Simulation summary

monoclinic hafnium zirconium titanium nitride Hf$_8$ZrTi$_3$N$_4$ [C2/m]
functional: PET-MAD-S 1.6 (machine-learned potential)
cell volume per atom: 16.5 Å^3/atom

monoclinic V$_2$OF$_4$ [C2/c]
functional: PBEsol
Debye temperature from elastic constants: 476.4 K

monoclinic La$_2$Rh$_2$Zn intermetallic [C2/c]
functional: PET-OMAD-S (machine-learned potential)
cell volume per atom: 21.3 Å^3/atom

rhombohedral scandium selenide Sc$_2$Se$_3$ [R$\bar{3}$m], two-dimensional (2D) nanosheet, N = 3 layers
functional: vdW-DF
calculated band-gap energy: 1.51 eV
measured: bulk Sc2Se3 (Fddd): band gap = 2.13 eV

orthorhombic Pt$_2$NiCu$_5$ intermetallic [Pmmm]
functional: vdW-DF-cx
N(E) within ~0.4 eV of E$_F$: 0.924 states/eV per atom

Ga4Al4Te3SeS4 [P3m1]
functional: r²SCAN+D3(BJ)
remark: doubtful
harmonic mean of the directional hole effective masses: 0.282 m_0

hexagonal Ba$_4$IrCuZn$_2$ intermetallic [P$\bar{6}$m2], (11$\bar{2}$0)-oriented surface, 8.9 Å slab
functional: HSE06
work function φ: 2.49 eV

La3Y2LuO9 [P3m1], N substituting for O (next to 2 La, 1 Lu and 1 Y), 11.1% N
functional: HSE06
calculated largest E$_g$ near the Fermi energy: 2.313 eV
calculated electronic gap between occupied and empty levels: 2.313 eV
total magnetic moment per cell: 1 μ_B
largest local spin magnetic moment μ$_{spin}$: 0.767 μ_B

BaTlAs [P3m1], (11-20) surface, 6.9 Å film
functional: HISS+SOC
calculated band-gap energy: 0.98 eV

PtGe2 [Pnnm], (110) surface, 16.9 Å film
functional: r²SCAN
work function φ: 4.44 eV

tetragonal barium cadmium hydride Ba$_2$CdH$_6$ [I4/mmm], V$_{H}$[0] (2-fold site), 36-atom cell, chemical potentials of the pure elements
functional: mBEEF
remark: doubtful: it includes the strain energy of another functional's geometry
energy of formation: 0.65 eV

cubic Hf$_6$PtBi intermetallic [Pm$\bar{3}$], Pd$_{Pt}$, on 1 of 4 sublattice sites
functional: HSE06
N(E) within ~0.4 eV of E$_F$: 0.607 states/eV per atom

trigonal Hf$_2$ZrSeTe$_5$ [P3m1], Ta$_{Hf}$ (next to 6 Te), on 1 of 8 sublattice sites
functional: rVV10
N(E) within ~0.4 eV of E$_F$: 0.320 states/eV per atom

BaZn$_2$InSn intermetallic, film with its surfaces parallel to the (100) planes, approximately 9 Å thick, indexed in the ordered unit cell, with Ag on the outermost In sites
functional: vdW-DF-C09
N(E) within ~0.2 eV of E$_F$: 0.400 states/eV per atom

double perovskite LiLa$_2$RuO$_6$, O$_{i}$[0], supercell of 40 atoms
functional: PBE0
remark: not the ground state
calculated largest E$_g$ near the Fermi energy: 3.089 eV
calculated electronic gap between occupied and empty levels: 3.089 eV
total magnetic moment per cell: 12 μ_B
largest local spin magnetic moment μ$_{spin}$: 1.813 μ_B

tetragonal TiRhCu intermetallic [I4mm]
functional: r²SCAN+SOC
remark: doubtful: it includes the strain energy of another functional's geometry
formation energy from the elements: -0.52 eV/atom